Calculated properties

When PtZrO4 (P-42_1m) is calculated with r2SCAN, the net magnetic moment μ is 0.00 μ_B/atom.